First-principles data

Within DFT-LDA, a (10$\bar{1}$0)-oriented hexagonal Y$_{3}$CuAl$_{3}$Si$_{2}$ surface (P$\bar{6}$2m) (film 11.9 angstroms in thickness) is found to have a work function of 3.18 eV.